{"compound": "Os", "space_group": "P63/mmc", "system": "free-standing 0.87 nm diameter [10-10] nanowire, 20 atoms per repeat, 300 K, current along the wire", "method": "RPBE on rescaled r2SCAN geometries", "remark": "not checked against measurements; functionals differ widely on its moments", "ballistic conductance (Fermi level shifted by -0.2 eV) [G₀]": 6.21, "ballistic conductance (Fermi level shifted by -0.1 eV) [G₀]": 6.25, "ballistic conductance (Fermi level shifted by +0.1 eV) [G₀]": 5.78, "ballistic conductance (Fermi level shifted by +0.2 eV) [G₀]": 7.45}
{"compound": "platinum silicide (PtSi)", "space_group": "Pnma, orthorhombic", "system": "freestanding [010]-oriented nanowire, 0.46 nm in diameter,, 4 atoms/cell, cell formula Pt2Si2, 300 K, I ∥ wire axis", "method": "PBEsol + non-self-consistent spin-orbit coupling on rescaled r2SCAN geometries", "remark": "not checked against measurements; the relaxation wasn't fully converged; functionals differ widely on its moments; its moments gain little, and may vanish with more k-points", "ballistic conductance [G₀]": 4.22, "ballistic conductance per cross-sectional area [×10¹⁵ S/m²]": 1.97, "ratio to the bulk's ballistic conductance per area": 4.85, "ratio to the bulk's conductivity (at the same constant relaxation time)": 3.78}
{"compound": "CoSi", "space_group": "P213", "system": "free-standing 0.42 nm diameter [111] nanowire, 10 atoms per repeat, as Co5Si5, 300 K, current along the wire", "method": "DFT-r2SCAN", "remark": "not checked against measurements; partly reconstructed from the ideal cut; a lower magnetic state may have been missed; magnetic here, unlike the bulk, perhaps spuriously", "ballistic conductance (Fermi level shifted by -0.2 eV) [G₀]": 1.28, "ballistic conductance (Fermi level shifted by -0.1 eV) [G₀]": 1.03, "ballistic conductance (Fermi level shifted by +0.1 eV) [G₀]": 0.518, "ballistic conductance (Fermi level shifted by +0.2 eV) [G₀]": 0.750}
{"compound": "MoSi2", "space_group": "I4/mmm", "system": "free-standing 1.65 nm diameter [100] nanowire, 51 atoms per repeat, as Mo17Si34, 300 K, current along the wire", "method": "PBEsol + non-self-consistent spin-orbit coupling on rescaled r2SCAN geometries", "remark": "not checked against measurements; functionals differ widely on its moments; its moments gain little, and may vanish with more k-points; the k-mesh may miscount a channel", "ballistic conductance [G₀]": 8.76, "ballistic conductance per cross-sectional area [×10¹⁵ S/m²]": 0.320, "ratio to the bulk's ballistic conductance per area": 2.74, "ratio to the bulk's conductivity (at the same constant relaxation time)": 1.16}
{"compound": "titanium aluminide (TiAl)", "space_group": "P4/mmm, tetragonal", "system": "freestanding [110]-oriented nanowire, 0.47 nm in diameter,, indices of the four-atom cell, 3 atoms per repeat, as Al2Ti, 300 K, current along the wire", "method": "DFT-r2SCAN", "remark": "not checked against measurements; the relaxation wasn't fully converged; magnetic here, unlike the bulk, perhaps spuriously; another spin state competes", "ballistic conductance [G₀]": 2.30, "ballistic conductance per cross-sectional area [×10¹⁵ S/m²]": 1.04, "ratio to the bulk's ballistic conductance per area": 1.24, "ratio to the bulk's conductivity (at the same constant relaxation time)": 1.57, "share of the ballistic conductance in the majority spin channel [%]": 56}
{"compound": "rhodium aluminide (RhAl)", "space_group": "Pm-3m, cubic", "system": "freestanding [100]-oriented nanowire, 0.95 nm in diameter,, 16 atoms/cell, cell formula Al8Rh8, 300 K, I ∥ wire axis", "method": "PBEsol on rescaled r2SCAN geometries", "remark": "not checked against measurements", "ballistic conductance (Fermi level shifted by -0.2 eV) [G₀]": 8.86, "ballistic conductance (Fermi level shifted by -0.1 eV) [G₀]": 8.45, "ballistic conductance (Fermi level shifted by +0.1 eV) [G₀]": 6.44, "ballistic conductance (Fermi level shifted by +0.2 eV) [G₀]": 5.32}
{"compound": "NiSi", "space_group": "Pnma", "system": "free-standing 0.74 nm diameter [001] nanowire, 20 atoms per repeat, as Ni10Si10, 300 K, current along the wire", "method": "PBEsol on rescaled r2SCAN geometries", "remark": "not checked against measurements; partly reconstructed from the ideal cut; very sensitive to the Fermi level", "ballistic conductance (Fermi level shifted by -0.2 eV) [G₀]": 1.50, "ballistic conductance (Fermi level shifted by -0.1 eV) [G₀]": 1.41, "ballistic conductance (Fermi level shifted by +0.1 eV) [G₀]": 3.79, "ballistic conductance (Fermi level shifted by +0.2 eV) [G₀]": 2.91}
{"compound": "scandium trialuminide (Al3Sc)", "space_group": "Pm-3m, cubic", "system": "freestanding [110]-oriented nanowire, 0.55 nm in diameter,, 8 atoms/cell, cell formula Al6Sc2, 300 K, I ∥ wire axis", "method": "PBEsol on rescaled r2SCAN geometries", "remark": "not checked against measurements", "ballistic conductance (Fermi level shifted by -0.2 eV) [G₀]": 3.00, "ballistic conductance (Fermi level shifted by -0.1 eV) [G₀]": 3.04, "ballistic conductance (Fermi level shifted by +0.1 eV) [G₀]": 4.84, "ballistic conductance (Fermi level shifted by +0.2 eV) [G₀]": 3.58}
{"compound": "tantalum arsenide (TaAs)", "space_group": "I4_1md, tetragonal", "system": "freestanding [100]-oriented nanowire, 0.62 nm in diameter,, 6 atoms/cell, cell formula Ta3As3, 300 K, I ∥ wire axis", "method": "RPBE on rescaled r2SCAN geometries", "remark": "not checked against measurements", "ballistic conductance [G₀]": 5.00, "ballistic conductance per cross-sectional area [×10¹⁵ S/m²]": 1.25, "ratio to the bulk's ballistic conductance per area": 31.0, "ratio to the bulk's conductivity (at the same constant relaxation time)": 31.1}
{"compound": "titanium disilicide (TiSi2)", "space_group": "Fddd, orthorhombic", "system": "freestanding [010]-oriented nanowire, 0.81 nm in diameter,, a shortest and c longest, Ti10Si20 per period, 30 atoms in total, 300 K, current parallel to the wire", "method": "DFT-r2SCAN", "remark": "not checked against measurements; partly reconstructed from the ideal cut; magnetic here, unlike the bulk, perhaps spuriously; functionals differ widely on its moments", "ballistic conductance (Fermi level shifted by -0.2 eV) [G₀]": 1.68, "ballistic conductance (Fermi level shifted by -0.1 eV) [G₀]": 1.63, "ballistic conductance (Fermi level shifted by +0.1 eV) [G₀]": 1.66, "ballistic conductance (Fermi level shifted by +0.2 eV) [G₀]": 2.19}
{"compound": "elemental silver (Ag)", "space_group": "Fm-3m, cubic", "system": "freestanding [110]-oriented nanowire, 0.48 nm in diameter,, 3-atom repeat unit, axial transport at 300 K", "method": "PBEsol on rescaled r2SCAN geometries", "remark": "not checked against measurements", "ballistic conductance [G₀]": 3.00, "ballistic conductance per cross-sectional area [×10¹⁵ S/m²]": 1.33, "ratio to the bulk's ballistic conductance per area": 1.44, "ratio to the bulk's conductivity (at the same constant relaxation time)": 1.13}
{"compound": "ruthenium metal (Ru)", "space_group": "P6_3/mmc, hexagonal", "system": "freestanding [2-1-10]-oriented nanowire, 1.21 nm in diameter,, 23-atom repeat unit, axial transport at 300 K", "method": "PBEsol on rescaled r2SCAN geometries", "remark": "not checked against measurements; functionals differ widely on its moments; its moments gain little, and may vanish with more k-points", "ballistic conductance (Fermi level shifted by -0.2 eV) [G₀]": 19.6, "ballistic conductance (Fermi level shifted by -0.1 eV) [G₀]": 20.0, "ballistic conductance (Fermi level shifted by +0.1 eV) [G₀]": 22.1, "ballistic conductance (Fermi level shifted by +0.2 eV) [G₀]": 23.2}